With r2SCAN+rVV10, we obtain for La₂PbSb (space group Cmcm, No. 63) a Vzz(Pb) of -44.4 ×10²¹ V/m², an asymmetry parameter η of the Pb EFG tensor of 0.35, a Vzz(Sb) of -3.90 ×10²¹ V/m², an asymmetry parameter η of the Sb EFG tensor of 0.04, an unsigned quadrupole coupling constant (QCC) of Sb of 51.3 MHz and a frequency of the uppermost Sb NQR line of 15.4 MHz.